formula, case, method, remark, "infrared intensity (per cell, field normal to the surface) [km/mol]"
low-cristobalite SiO2(101) (single-silanol coverage: 4.9 nm⁻²), "band of the Hf-O stretch of O bonded to C and Hf (2 modes per cell) at the reacting site after the step O-H* + Hf(OMe)4 → O-Hf(OMe)3* + MeOH, cell covering 1.6 square nanometres", rev-vdW-DF2, "not checked against measurements; the product may have lower forms; less sure, as it couples to atoms that were held", 30
otherwise H-covered Si(110), "band of the Si-H stretch of SiH2 bonded to Cl and Si (2 modes per cell) at the reacting site before the step SiH2Cl* → SiH* + HCl(g) (at two bonded surface atoms (Si-SiH2Cl and Si-H)), 1.3 nm² cell", r2SCAN+rVV10, "not checked against measurements; this method's intensities are noisy on Si and Ge, and weak ones by twofold or more", 4.1